Calculated properties

PBEsol run on B2 nickel monoaluminide, Sn_Ni defect, substitution level 1/16 finished: D(E) averaged from about 0.4 eV below to about 0.4 eV above EF = 0.370 states/eV per atom
r2SCAN+D3(BJ) run on In4Te2SeS (R3m), As substituting for Te (site 1 of 2), 1 in 8 finished: energy of substitution = 1.2 eV
PBEsol run on Mg14GaSn (P4/mmm), neutral Mg vacancy (site 5 of 5), 32-atom cell finished: D(E) averaged from about 0.4 eV below to about 0.4 eV above EF = 0.415 states/eV per atom
r2SCAN+SOC run on HfPdCu (I4mm), (100) surface, 8.4 Å film finished: work function φ = 4.1 eV
r2SCAN+D3(BJ) run on monoclinic MgB2F8 (No. 12), nanosheet, N = 2 layers (remark: doubtful) finished: average interlayer distance d = 5.627 Å
PET-MAD-S 1.6 (machine-learned potential) run on triclinic In3ZnMg6Ca4 (No. 1) finished: K0 = 35 GPa
rVV10 run on rhombohedral VSe2H (No. 160) finished: lowest zone-centre optic mode frequency (negative when imaginary) = 136.3 1/cm
r²SCAN run on tetragonal RhMoZr6 (No. 139), (100)-oriented surface, 9.3 Å thick film finished: work function φ = 4.0 eV
SCAN+rVV10 run on rhombohedral Mg2SbAsSe6 (No. 146) (remark: doubtful: it includes the strain energy of another functional's geometry) finished: heat of formation = -0.6 eV atom⁻¹
r²SCAN run on TaW3GeSi7 (P4mm), Nb substituting for W (next to 10 Si), 8.33% Nb finished: lattice parameter a = 4.586 Å, lattice constant c = 7.957 Å, average bond length at the dopant site (10 nearest neighbors) = 2.664 Å, change in average atomic volume = 0.558 %
PBEsol run on TaTiWMo5 (P42/mmc) finished: K0 = 256 GPa
PBEsol run on Mg5Pt4Zn4 (P-1), neutral Pt-on-Zn antisite, 26-atom cell finished: D(E) averaged from about 0.4 eV below to about 0.4 eV above EF = 0.286 states/eV per atom
r²SCAN run on rocksalt scandium mononitride, Li_Sc defect, substitution level 1/16 finished: energy of substitution = 6.2 eV
PBEsol run on hexagonal Hf4GeC2Bi (No. 187), Sb_Ge defect, substitution level 1/4 finished: energy of substitution = 0.2 eV
HSE06 run on hexagonal Rh6BaGe4 (No. 187), B_i^0 defect, supercell of 33 atoms finished: D(E) averaged from about 0.4 eV below to about 0.4 eV above EF = 0.270 states/eV per atom
HSE06 run on monoclinic SnGe (No. 8), Li_i^0 defect, Sn-rich environment, 36 atoms per supercell (remark: doubtful: it includes the strain energy of another functional's geometry) finished: formation energy E_f = -0.2 eV
HSEsol run on orthorhombic Cr3WV2 (No. 65), (100)-oriented surface, 6.2 Å thick film (remark: doubtful: it includes the strain energy of another functional's geometry) finished: γ_surf = 3.9 J/m²
r²SCAN run on hexagonal TaN (tantalum mononitride) (No. 189), Co_Ta defect (6-fold site), substitution level 1/18 finished: lattice parameter a = 5.206 Å, lattice constant c = 2.895 Å, change in average atomic volume = -0.375 %
r2SCAN+D3(BJ) run on ZnP2O4H4 (Pmma), neutral H vacancy (site 1 of 2), 44-atom cell finished: mean outward displacement of first-shell atoms from the defect site = 0.030 Å, largest displacement of a host atom = 0.166 Å
PET-OMat-S (machine-learned potential) run on niggliite (SnPt), Ir_Pt defect, substitution level 1/16 finished: energy of substitution = 0.6 eV
PBEsol run on tetragonal ZnTiSc2N (No. 123), H_i^0 defect, 30-atom supercell, elemental reference states finished: formation energy E_f = -0.6 eV
r²SCAN run on tetragonal GaZnIr2 (No. 123), O_i^0 defect, 32-atom supercell, elemental reference states finished: formation energy E_f = 1.7 eV
r²SCAN run on tetragonal Al2CuSc3 (No. 123) finished: D(E) averaged from about 0.4 eV below to about 0.4 eV above EF = 0.614 states/eV per atom, shear modulus (VRH average) = 48.74 GPa, Hill Young's modulus EH = 122.9 GPa, elastic stiffness constant C11 = 131.5 GPa, elastic stiffness constant C12 = 50.87 GPa, elastic stiffness constant C13 = 74.68 GPa
HSE06 run on rhombohedral LaCaPTe (No. 160), (11-20)-oriented surface, 19.5 Å thick film finished: γ_surf = 0.9 J/m²